DFT results

Q: What does DFT (r2SCAN) give for an As3≡Ga• dangling bond near the Al₂O₃/In₀.₅Ga₀.₅As(110) interface (1.1 Å into the In0.5Ga0.5As from interface 1, the upper (110) face of In0.5Ga0.5As against Al2O3) (remark: one site in one model; a charge may be bound only by the small cell; the same calculation in HSE06 failed its lab check on Si and SiC)?
A: The Hubbard U of the defect level, U_eff, with q = 0 as the middle charge state is -0.09 eV.

Task: estimate the CCSD(T)//ωB97X-D3(BJ) result for the gas-phase dissociative ionization e⁻ + AlCl2(SMe) → AlCl2⁺ + SMe + 2 e⁻ (remark: not checked against measurements).
Answer: thermochemical reaction threshold ΔE(0 K) 11.64 eV